Computed values

compound  symmetry  system  functional  remark  result
beta-Ga2O3  -  H-S pair (H_i–S_O), q = +1, 3-fold coordinated O site, host O–Ga bond lengths 1.84–1.94 Å  r2SCAN  -  Bader charge of one O atom 2.8 Å from the defect center -1.29 e; Bader charge of one Ga atom 3.0 Å from the defect center 1.90 e; Bader charge of one Ga atom 3.3 Å from the defect center 1.91 e; Bader charge of one O atom 3.3 Å from the defect center -1.31 e; Bader charge of one O atom 3.5 Å from the defect center -1.30 e; Bader charge of one Ga atom 3.6 Å from the defect center 2.00 e
the gas-phase dissociation GaMe2(GeH3)⁻ → GaMe(GeH3) + CH3⁻  -  -  ωB97M-V//ωB97X-D3(BJ)  not checked against measurements  D(0 K) 3.51 eV
Si(100)-(2×1):H with one H on each dimer atom  -  etch step (*Si)2(*SiH)SiF + HF(g) + HF(g) → (*Si)2SiF2 + *SiH2 + HF(g) (HF breaking the Si-Si dimer bond, with a second HF as the proton's relay), simulation cell with a 1.18 nm² cross-section parallel to the surface  r²SCAN+rVV10  -  lower bound on the imaginary frequency of the first-order saddle point 506 cm^-1
amorphous InGaZnO4  -  O atom (bonded to 1 In, 1 Ga and 1 Zn; 3.12 Å from the defect) at an O vacancy holding one H (charge +1; as H on metal; the missing O was bonded to 3 In and 1 Zn; nearest metals Zn at 2.1 Å, In at 2.1 Å, In at 2.6 Å, In at 2.8 Å and Ga at 3.0 Å)  r2SCAN  not checked against measurements; a learned potential made the glass; the structure isn't a minimum in HSE06; without the cell's charged background, about 0.2 eV higher per unit of positive charge; with the core hole its sign may differ  initial-state O 1s core-level binding energy shift relative to the O average in the defect-free film -0.23 eV; initial-state ΔBE(O 1s) vs. the same atom without the defect 0.16 eV
5-atom Mo cluster on hydroxylated monoclinic HfO2(-111), with 2.3 terminal OH and 2.3 bridging OH per nm²  -  minimum-energy configuration found, non-reacted with the surface  rev-vdW-DF2  the same calculation in r2SCAN+rVV10 missed its lab check; rests on an intact structure that is metastable against reacting with the surface  average adatom–adatom binding energy per atom of the cluster, isolated-adatom reference (positive = attractive) 2.40 eV; E_detach (one atom to an isolated adatom) 2.89 eV; energy per atom relative to the bulk metal 2.55 eV; binding energy per atom relative to free atoms (positive = bound) 4.21 eV; splitting energy into 3-atom + 2-atom adsorbed clusters 3.12 eV
first transition state in the aqueous cleavage of the Si-O bond of Si(OH)3-OSiH3 (a cluster model of SiO2) by water (helped by acetic acid)  -  3 further explicit waters, etchant at 1 mol/L, associative path; at this point: Si-O forms  B3LYP-D4/C-PCM  -  Si–O_LG distance (LG: leaving group) 1.656 Å; absolute value of the imaginary frequency 145 cm^-1; Si-O distance (forming bond) 2.363 Å; angle between the forming bond and the leaving-group bond 179 degrees
Cl3 Sc1  R-3  -  rev-vdW-DF2  has imaginary modes  closest Cl–Cl separation 3.370 Å; shortest Cl-Sc interatomic distance 2.492 Å
thermal ALD of NiSi2 on Si-terminated NiSi2(111) from NiCp2, then Si2Cl6, then H2  -  doses: 10 Pa for 2 s then 100 Pa for 10 s then 100 Pa for 10 s, with 5 s purges  a mean-field microkinetic model on RPBE//rev-vdW-DF2 (worse than guessing on published processes)  this model missed its lab check; growth from the precursor alone may be false; the model has no sink for the precursor's carbon, so any that stays limits growth; saturation is unsure, as dense layers rebuild the surface; no growth of NiSi2; that may be false, as this functional puts deposition too far uphill  net Ni GPC at 100 °C 0.00 atoms/nm²; net Si GPC at 100 °C 0.00 atoms/nm²; net Ni GPC at 200 °C 0.00 atoms/nm²; net Si GPC at 200 °C 0.00 atoms/nm²; net Ni GPC at 300 °C 0.00 atoms/nm²; net Si GPC at 300 °C 0.00 atoms/nm²
Mg1 O1  Fm-3m  Os on the Mg site (Os_Mg), most stable configuration of each charge state  r2SCAN  the supercell may bias an open shell's anisotropy; not checked against measurements  lower bound over defect orientations of the formation energy change per unit tensile biaxial strain in the (001) plane, charge +2, Fermi level at VBM -94 meV/%; upper bound over defect orientations of the formation energy change per unit tensile biaxial strain in the (001) plane, charge +2, Fermi level at VBM -75 meV/%; dE_f/dε for uniaxial stress ∥ [110] (ε > 0 in tension, q = +2, EF = E_VBM, min. over orientations) -44 meV/%; formation energy change per unit tensile strain under [110] uniaxial stress, highest value over orientations, q = +2, EF at the valence band maximum -36 meV/%
Rh(C2H4)Cp adsorbed on Rh(211)  -  -  rev-vdW-DF2  -  net Bader charge of the adsorbate -0.04 e; adsorption-induced work function shift Δφ for a surface area of 1.07 nm² per adsorbate -0.92 eV; highest harmonic wavenumber of the adsorbate 3103 cm^-1
aqueous conversion of [Ta(C7H5O2)(OH)4(H2O)] (distorted octahedral, singlet, ligand bound by 1 carboxyl O) to [Ta(C7H5O2)(OH)4] (octahedral, singlet, ligand bound by 2 carboxyl O)  -  balanced by liquid water; ligand, in any protonation state: benzoate  PBE0-D3(BJ)/SMD//B3LYP-D4 with no outer waters  not checked against measurements  standard free energy change ΔG° at 25 °C 9.4 kJ/mol
gas-phase reaction PH2(NiPr2) → PH2 + NiPr2  -  -  ωB97M-V//PBE0-D3(BJ)  not checked against measurements  enthalpy of bond dissociation at 298 K 272.9 kJ/mol; Gibbs free energy of reaction at 298 K and 1 bar 220 kJ/mol; Gibbs free energy of reaction at 500 K and 1 bar 183 kJ/mol; Gibbs free energy of reaction at 700 K and 1 bar 147 kJ/mol